cubic Y2O3 in Ia-3, vanadium (V, which isn't a vacancy) on Y's site, on the Y site with 6 O neighbours at a mean 2.28 Å, net spin 2 μB at charge 0 and 3 μB at charge -1; HISS (remark: the host also self-traps holes; such values missed their lab check); vertical emission energy for radiative hole capture at charge state -1 3.11 eV; vertical optical transition energy for hole ionization at q = 0 5.92 eV
Hf(NMe2)4 adsorbed on bare diamond(100), with symmetric dimers (2×1), adsorbed as the whole molecule, 0.99 per square nanometre; rev-vdW-DF2//r2SCAN+rVV10 (remark: the same calculation in r2SCAN+rVV10 missed its lab check; partly dissociated, with a bond stretched by over 18%; at best metastable, as a reacted form is lower in r2SCAN+rVV10); adsorption energy E_ads (negative = exothermic) -2.93 eV
amorphous InGaZnO4 surface with 6.9 OH groups per nm², band of the umbrella of CH3 bonded to C (mixed with the wag of CH2 bonded to C and N; 2 modes per cell) at the reacting site before the step O-H* + O-SiH2(NEt2)* → (O)2SiH2* + HNEt2 (earlier: SiH2(NEt2)2 binds at O-H and loses NEt2 as HNEt2), computational cell 1.2 nm² in area; r2SCAN+rVV10 (remark: such values missed their lab check in r2SCAN+rVV10; one small patch, and a learned potential made the glass); lowest harmonic normal-mode frequency within the band 1384 cm^-1; highest harmonic frequency in the band 1391 cm^-1
Ru in P63/mmc, pair of substitutional titanium (replacing ruthenium) and interstitial oxygen atoms, 96-atom host supercell; r²SCAN; pair separation r(Ti–O) for the most stable structure identified 1.83 Å
hydroxylated α-cristobalite SiO2(101) (single silanols, 4.9 OH/nm²), band of the antisymmetric C-H stretch of CH3 bonded to C (the higher in wavenumber of 2 such; one mode per cell) at the reacting site after the step O-MoCl4* + BEt3 → O-MoEtCl3* + BEt2Cl (earlier: MoCl5 binds at O-H and loses Cl as HCl), computational cell 1.6 nm² in area; PBEsol (remark: such values missed their lab check in r2SCAN+rVV10; the product may have lower forms); harmonic frequency 3006 cm^-1
tantalum carbide (Ta2C) in P-3m1, Ir diffusing interstitially; r²SCAN (remark: not checked against measurements); in-plane migration barrier, (001) plane 3.69 eV; upper limit on the migration energy for diffusion in all three dimensions 3.88 eV; solution energy at the highest saddle point, relative to bulk Ir 9.13 eV
Ni2Al3 intermetallic in P-3m1, C at a vacancy trap on the Al sublattice, energetically most favorable Al site; r²SCAN (remark: not checked against measurements); log10 of the vacancy concentration per host atom required to trap 50% of the C at 800 °C -8.4
reaction Ir(CH2CHCHCH2)(Cp)* + O* → Ir(CH2CHCCH2)(Cp)* + OH* on Ir(111) precovered with 7.4 O per nm², slab area 1.61 × 10⁻¹⁴ cm² per cell; optB88-vdW//rev-vdW-DF2 (remark: the same calculation in rev-vdW-DF2 missed its lab check on clean surfaces' barriers; the barrier may be too high, as the path starts above the reactants' lowest state; a lower path, on which other bonds change too, may exist); Ea relative to separately adsorbed reactants 1.63 eV
HfSiO4 in I41/amd, F on O's site next to Ti on Hf's site, charge 0, spin 1/2, about Cs symmetry, nucleus: Hf with 8 O at 2.11 to 2.27 Å, 3.57 Å from the atom with the most spin; DD-PBE0 on HSE06 geometries (remark: hardly checked against measurements for such a metal; the isotropic part lacks core polarization); ¹⁷⁷Hf isotropic hyperfine parameter a_iso 8.79 MHz; ¹⁷⁷Hf dipolar HFC A_dip (A∥ = A_iso + 2A_dip) 0.44 MHz
the reaction Rh(MeCp)(chd)* → Rh(chd)* + (MeCp)* on Rh(111) precovered with 1.3 (MeCp) per nm², 1.57 nm² cell, chd: 1,3-cyclohexadiene; RPBE//rev-vdW-DF2 (remark: any barrier to entering the layer is left out; the saddle is mainly another motion than the bond's breaking); Ea,app (from the gas-phase reactant) 1.86 eV
H-saturated Si(100)-2×1 (two H per dimer, one on each Si), band of the Si-H stretch of SiH bonded to three Si (3 modes per cell) at the reacting site before the step Si-H* + Hf(NEt2)4 → Si-Hf(NEt2)3* + HNEt2, computational cell 1.2 nm² in area; r2SCAN+rVV10; lowest harmonic normal-mode frequency within the band 2152 cm^-1; highest harmonic frequency in the band 2160 cm^-1; ν̃_harm (E ⊥ surface) 2160 cm^-1; harmonic wavenumber for an electric field parallel to the surface 2154 cm^-1
strontium-doped ZrO2 in the polar Pca2_1 phase, Sr on 6.25% of cation sites with compensating V_O on 3.12% of O sites, coherent with the (001) plane of the polar phase at -2% biaxial strain, in its own most stable orientation, one SQS supercell (Zr30Sr2O62); r2SCAN+rVV10 (remark: not checked against measurements); energy relative to the polar orthorhombic Pca2_1 film -23.6 meV per formula unit